First-principles data

Formula  Space group  System  Method  Remark  Result  measured
orthorhombic Cs4HBr3  Cmmm  substitutional Te impurity at the Br site (Te_Br) (site 1 of 2), with 8.33% tellurium  DFT-HSE06  -  lattice constant a 10.30 Å; lattice constant b 14.43 Å; lattice constant c 5.048 Å; mean distance from the doped site to its 6 nearest neighbours 3.878 Å; change in volume per atom 1.010 %  -
ZnGa5O8  I-4m2  neutral O vacancy (next to 3 Ga and 1 Zn), 28-atom cell  DFT-r2SCAN  -  density of states within about 0.4 eV of the Fermi level 0.099 states/eV per atom  -
orthorhombic Na2PtS2  Immm  -  DFT (LDA)  -  hole mass (harmonic mean over directions) 1.098 m_e  -
monoclinic Sc2Ti2Ni8AlGa3  Cm  -  SevenNet-0 (machine-learned potential)  -  formation energy -0.59 eV/atom  -
tetragonal TaNb2Ge2  P4/mbm  (100) surface plane, 3.4 Å thick film  DFT-PBEsol  -  density of states within about 0.2 eV of the Fermi level 1.014 states/eV per atom  -
monoclinic La2TaNbO8  C2  -  GW (G0W0 from r2SCAN)  -  calculated widest gap near the Fermi level 5.421 eV; calculated gap between filled and empty levels 5.421 eV  -
hexagonal BaMo3Te3  P6_3/m  -  rMS-RPBEl  -  density of states within about 0.4 eV of the Fermi level 0.541 states/eV per atom  -
ScHfZr2  Pnma  Ti substituting for Zr (site 2 of 2), 1 in 16  DFT-r2SCAN  -  substitution energy 0.24 eV  -
orthorhombic ordered Sn0.5Ge0.5O2  Pmmm  (100) surface plane, 7.6 Å thick film  DFT (LDA)  doubtful: it includes the strain energy of another functional's geometry  surface energy 2.12 J/m2  -
monoclinic Ca4IrCu  C2/c  neutral antisite Ca on the Cu sublattice (Ca_Cu), cell size N_atoms = 24  DFT-r2SCAN  -  mean outward shift of the defect site's first shell of neighbours 0.247 Å; largest shift of a host atom 0.548 Å  -
tetragonal TiAl3  I4/mmm  -  DFT-HSE06  -  density of states within about 0.4 eV of the Fermi level 0.284 states/eV per atom  -
SrCa2Mg2Ga2  R-3m  -  PET-OMat-S (machine-learned potential)  -  elastic constant C44 19.12 GPa; Poisson's ratio (Hill average) 0.211; longitudinal speed of sound in a polycrystal 4.278 km/s; transverse speed of sound in a polycrystal 2.587 km/s; elastic Debye temperature 278.3 K  -
orthorhombic InTaO4  Cmmm  (100) surface plane, 13.5 Å thick film  DFT-HSE06  -  ionization energy 8.04 eV  -
monoclinic HfPtS4  C2/m  nanosheet, 2-layer slab  HSE06+D3(BJ)  -  electron affinity 4.69 eV  -
tetragonal ZnIn2S4  P-42m  -  DFT-HSE06  -  calculated band gap 2.58 eV  ZnIn2S4 (phase not stated): band gap 2.6 eV (single crystal, photoelectric measurements)
hexagonal Y3Rh3In2  P6_3/mcm  substitutional Ag impurity at the In site (Ag_In), substitution level 1/8  DFT-r2SCAN  -  substitution energy 0.88 eV  -
monoclinic Pd4Au2Cu5  C2/m  (100) surface plane, 6.4 Å thick film  DFT-r2SCAN  -  mean distance to the nearest neighbour 2.532 Å; distance between the film's outermost nuclei 5.306 Å; shortest distance between two atoms 2.448 Å  -
tetragonal ThFe2Ge2  I4/mmm  (101) surface plane, 3.8 Å thick film  DFT-r2SCAN  -  density of states within about 0.2 eV of the Fermi level 0.489 states/eV per atom; spin polarisation near the Fermi level -23.13 %; largest spin moment on one atom 2.585 μB  -
rhombohedral Fe2TlSnO6  R3  substitutional Si impurity at the Sn site (Si_Sn), substitution level 1/4  DFT-HSE06  -  largest spin moment on one atom 4.096 μB  -
orthorhombic BaO8Cl2  Fddd  neutral interstitial H (H_i), cell size N_atoms = 44  SCAN+rVV10  -  net spin moment of the cell 1 μB; largest spin moment on one atom 0.479 μB  -
In3GaS4  P2/m  Te substituting for S (site 1 of 4), 1 in 16  PET-MAD-S 1.6 (machine-learned potential)  -  substitution energy 0.92 eV  -
rhombohedral Ba4Zn2In  R-3m  (10-11) surface plane, 9.8 Å thick film  PET-OMAD-S (machine-learned potential)  -  surface energy 0.17 J/m2  -
orthorhombic CsK2Au2  Cmc2_1  -  r2SCAN+SOC  doubtful: it includes the strain energy of another functional's geometry  formation energy -0.24 eV/atom  -
trigonal MgCd2S3  P3m1  -  DFT-PBEsol  -  calculated widest gap near the Fermi level 1.498 eV; calculated gap between filled and empty levels 1.498 eV  -
MoPt4  I4/m  -  DFT-PBEsol  -  volume 14.9 Å³/atom  -
tetragonal Sr4Ni2Pt6Si7Ge  I-42m  -  DFT-r2SCAN  -  volume 18.0 Å³/atom  -
CdBiS2Cl  C2/m  (110) surface, 11.3 Å film  DFT-HSE06  -  electron affinity 3.67 eV  -
Ti5CuNi2  I4/mmm  -  MACE-MPA-0 (machine-learned potential)  -  volume 14.4 Å³/atom  -
monoclinic Ag2HgSiSe3Te  Cm  substitutional Sb impurity at the Se site (Sb_Se) (site 2 of 2), substitution level 1/12  DFT-HSE06  -  calculated widest gap near the Fermi level 0.217 eV; calculated gap between filled and empty levels 0.000 eV  -
monoclinic K2MoO2S2  C2/c  (001) surface plane, 12.3 Å thick film  vdW-DF2  doubtful: it includes the strain energy of another functional's geometry  surface energy 0.22 J/m2  -
Sr3Cu2Ge3  Cmcm  (001) surface, 7.9 Å film  WC  -  density of states within about 0.2 eV of the Fermi level 0.949 states/eV per atom  -
2H delafossite AgAlO2  -  (10-10) surface plane, 7.5 Å thick film  HISS  -  electron affinity 3.06 eV  -